{"formula": "gas-phase protolysis RhCp(CO)2 + CH3OH → Rh(CH3O)(CO)2 + CpH", "xc": "CCSD(T)//ωB97X-D3(BJ)", "remark": "the same calculation in ωB97M-V missed its lab check on transition metals' reaction enthalpies", "reaction enthalpy at 298 K [kJ/mol]": 188.9}
{"formula": "gas-phase reaction Si(CH3)3(OCH(CH2N(CH3)2)(CH3)) → Si(CH3)3(OCH(CH2NCH3)(CH3)) + CH3", "xc": "ωB97M(2)//PBE0-D3(BJ)", "remark": "not checked against measurements", "reaction enthalpy at 298 K [kJ/mol]": 330.2}
{"formula": "the gas-phase reaction IrCl(CO)3 → IrCl(CO)2 + CO", "xc": "ωB97M-V//PBE0-D3(BJ)", "remark": "not checked against measurements", "reaction enthalpy at 298 K [kJ/mol]": 141.3}
{"formula": "gas-phase reaction Pb(OtBu)2 → Pb(OH)(OtBu) + Me2C=CH2", "xc": "ωB97M-V//PBE0-D3(BJ)", "remark": "not checked against measurements", "reaction enthalpy at 298 K [kJ/mol]": 59.2, "Gibbs energy of reaction at 298 K and 1 bar [kJ/mol]": 3, "Gibbs energy of reaction at 500 K and 1 bar [kJ/mol]": -37, "Gibbs energy of reaction at 700 K and 1 bar [kJ/mol]": -77}
{"formula": "the gas-phase reaction Al(CH3CH(CH2)CH3)Cl2 → Al(CH3)Cl2 + CH3CHCH2", "xc": "r2SCAN+rVV10//PBE0-D3(BJ)", "remark": "not checked against measurements", "reaction enthalpy at 298 K [kJ/mol]": 82.3}
{"formula": "gas-phase reaction Al(CH3CH(CH2)CH3)2(N(CH3)2) → Al(CH3CH(CH2)CH3)(CH3CHCH2)(N(CH3)2) + CH3", "xc": "PBE0-D3(BJ)", "remark": "not checked against measurements", "reaction enthalpy at 298 K [kJ/mol]": 320.2, "reaction entropy at 298 K and 1 bar [J/(mol K)]": 174}
{"formula": "gas-phase reaction GeF4 + H2O → GeF3(OH) + HF", "xc": "ωB97M-V//PBE0-D3(BJ)", "remark": "not checked against measurements", "reaction enthalpy at 298 K [kJ/mol]": 12.0, "Gibbs energy of reaction at 298 K and 1 bar [kJ/mol]": 6, "Gibbs energy of reaction at 500 K and 1 bar [kJ/mol]": 3, "Gibbs energy of reaction at 700 K and 1 bar [kJ/mol]": -1}
{"formula": "gas-phase reaction Al(CH3CH(CH2)CH3)I2 → Al(CH3)I2 + CH3CHCH2", "xc": "r2SCAN-D4//PBE0-D3(BJ)", "remark": "not checked against measurements", "reaction enthalpy at 298 K [kJ/mol]": 80.8}
{"formula": "the gas-phase reaction SbH2Et → SbH + C2H6", "xc": "ωB97M-V//PBE0-D3(BJ) in PySCF", "remark": "not checked against measurements", "reaction enthalpy at 298 K [kJ/mol]": 60.6}
{"formula": "gas-phase reaction Mo((CH3)3CN)2Cl2 → Mo((CH3)3CN)(NH)Cl2 + CH3C(CH2)CH3", "xc": "RPBE//PBE0-D3(BJ)", "remark": "not checked against measurements", "reaction enthalpy at 298 K [kJ/mol]": 51.8}
{"formula": "the gas-phase reaction GeH3(NH2) → GeH2 + NH3", "xc": "CCSD(T)//PBE0-D3(BJ)", "remark": "not checked against measurements", "reaction enthalpy at 298 K [kJ/mol]": 143.4}
{"formula": "formation of PtHCl2I(CO)2 from PtCl2(CO)2 and HI by gas-phase oxidative addition", "xc": "CCSD(T)//ωB97X-D3(BJ)", "remark": "the same calculation in ωB97M-V missed its lab check on transition metals' reaction enthalpies", "reaction enthalpy at 298 K [kJ/mol]": 63.3}
{"formula": "gas-phase reaction Ti(vinyl)(NMe2)3 → TiH(NMe2)3 + C2H2", "xc": "r2SCAN-D4//PBE0-D3(BJ)", "remark": "not checked against measurements", "reaction enthalpy at 298 K [kJ/mol]": 194.2}
{"formula": "homogeneous gas reaction in which Rh(CH2CHCH2)(CO)2 and Zn(C2H5)2 swap ligands to yield Rh(C2H5)(CO)2 and Zn(CH2CHCH2)(C2H5)", "xc": "PBE0-D3(BJ)//ωB97X-D3(BJ)", "remark": "not checked against measurements", "reaction enthalpy at 298 K [kJ/mol]": 92.5}
{"formula": "gas-phase reaction Te(NEtMe)2 + NH3 → Te(NH2)(NEtMe) + HNEtMe", "xc": "ωB97M(2)//PBE0-D3(BJ)", "remark": "not checked against measurements", "reaction enthalpy at 298 K [kJ/mol]": 11.2}
{"formula": "gas-phase reaction SiHMe3 + HF → SiMe3F + H2", "xc": "PBE0-D3(BJ)", "reaction enthalpy at 298 K [kJ/mol]": -131.3, "reaction entropy at 298 K and 1 bar [J/(mol K)]": -22}
{"formula": "gas-phase reaction Ag(hfac) + H2O → Ag(OH) + Hhfac", "case": "hfac: hexafluoroacetylacetonato", "xc": "r2SCAN-D4//PBE0-D3(BJ)", "remark": "not checked against measurements", "reaction enthalpy at 298 K [kJ/mol]": 117.6}
{"formula": "gas-phase reaction SiCl3(CH2CH2CH3) + Si(O)(OSiH3)3 → SiCl3(CH2CH2CH2) + Si(OH)(OSiH3)3", "case": "second reactant: a molecular model of a non-bridging oxygen, which is an Si-O radical; surface modeled: silica", "xc": "r2SCAN-D4//ωB97X-D3(BJ)", "remark": "not checked against measurements", "reaction enthalpy at 298 K [kJ/mol]": -86.9}
{"formula": "gas-phase reaction MoOCl3 → MoCl3 + O", "xc": "PBE0-D3(BJ)", "remark": "not checked against measurements", "reaction enthalpy at 298 K [kJ/mol]": 567.3, "reaction entropy at 298 K and 1 bar [J/(mol K)]": 131}
{"formula": "gas-phase reaction C6H6 → cyclo[CCCHCHCHCH] + H2", "xc": "optB88-vdW//PBE0-D3(BJ)", "remark": "not checked against measurements", "reaction enthalpy at 298 K [kJ/mol]": 362.8}
{"formula": "gas-phase reaction cyclo[C(CH3)(SiCl3)CHCHCHCH] → cyclo[C(CH2)CHCHCHCH] + SiHCl3", "xc": "ωB97M(2)//PBE0-D3(BJ)", "remark": "not checked against measurements", "reaction enthalpy at 298 K [kJ/mol]": 138.4}
{"formula": "gas-phase reaction Al(C2H5)2(EtCp) → Al(cyclo[C(CH2)CHCHCHCH])(C2H5)2 + CH3", "xc": "r2SCAN+rVV10//PBE0-D3(BJ)", "remark": "not checked against measurements", "reaction enthalpy at 298 K [kJ/mol]": 280.8}
{"formula": "the gas-phase reaction Rh(acac)(C2H4)2 + H2 → RhH(C2H4)2 + Hacac", "case": "acac: acetylacetonato", "xc": "r2SCAN-D4//PBE0-D3(BJ)", "remark": "not checked against measurements", "reaction enthalpy at 298 K [kJ/mol]": 135.7}
{"formula": "vapor-phase abstraction reaction of RuCl2(CO)3 with hydrogen atoms producing RuCl(CO)3 and HCl", "xc": "PBE0-D3(BJ)//ωB97X-D3(BJ)", "remark": "the same calculation in ωB97M-V missed its lab check on transition metals' reaction enthalpies", "reaction enthalpy at 298 K [kJ/mol]": -128.9}
{"formula": "gas-phase reaction Co(EtCp)2 → Co(EtCp)(CH3) + cyclo[C(CH2)CHCHCHCH]", "xc": "r2SCAN+rVV10//PBE0-D3(BJ)", "remark": "not checked against measurements; a ground state's spin is unsure", "reaction enthalpy at 298 K [kJ/mol]": 302.8}
{"formula": "gas-phase ligand exchange Rh(C2H4)2(acac) + AlH3 → RhH(C2H4)2 + AlH2(acac)", "case": "acac: acetylacetonate", "xc": "r2SCAN-D4//ωB97X-D3(BJ)", "remark": "not checked against measurements", "reaction enthalpy at 298 K [kJ/mol]": -125.9}
{"formula": "gas-phase reaction GaH2Br → GaH + HBr", "xc": "ωB97M(2)//PBE0-D3(BJ)", "remark": "not checked against measurements", "reaction enthalpy at 298 K [kJ/mol]": 195.4}
{"formula": "gas-phase reaction GeH3(NHtBu) → GeH2 + tBuNH2", "xc": "ωB97M(2)//PBE0-D3(BJ)", "remark": "not checked against measurements", "reaction enthalpy at 298 K [kJ/mol]": 151.1}
{"formula": "formation of WH(NH2)(CO)5 from W(CO)5 and NH3 by gas-phase oxidative addition", "xc": "ωB97M-V//ωB97X-D3(BJ)", "remark": "this method missed its lab check on transition metals' reaction enthalpies", "reaction enthalpy at 298 K [kJ/mol]": -10.1, "Gibbs energy of reaction at 100 °C and 1 bar [kJ/mol]": 39.9, "Gibbs energy of reaction at 200 °C and 1 bar [kJ/mol]": 53.1, "Gibbs energy of reaction at 300 °C and 1 bar [kJ/mol]": 65.9, "Gibbs energy of reaction at 400 °C and 1 bar [kJ/mol]": 78.5}
{"formula": "gas-phase reaction CH3CH2SH + SiH(OSiH3)3 → H2 + Si(OSiH3)3(SCH2CH3)", "case": "second reactant: a molecular model of a hydride; surface modeled: silica", "xc": "r2SCAN-D4//ωB97X-D3(BJ)", "remark": "not checked against measurements", "reaction enthalpy at 298 K [kJ/mol]": -61.1}
{"formula": "gas-phase reaction MoO2(Me-amd)2 + H2 → MoO2H(Me-amd) + HMe-amd", "case": "Me-amd: N,N'-dimethylacetamidinato", "xc": "PBE0-D3(BJ)", "remark": "not checked against measurements", "reaction enthalpy at 298 K [kJ/mol]": 60.5, "reaction entropy at 298 K and 1 bar [J/(mol K)]": 76}
{"formula": "gas-phase reaction HfI4 + cyclo[OSiH2OSiH2OSiH2OSiH2] → Hf(OSiH2OSiH2OSiH2OSiH2I)I3", "case": "second reactant: a molecular model of a siloxane ring of four Si; surface modeled: silica", "xc": "r2SCAN-D4//ωB97X-D3(BJ)", "remark": "not checked against measurements; the new group bends back onto the metal, which a surface may not allow; the bond is only partly broken in the product", "reaction enthalpy at 298 K [kJ/mol]": 16.1}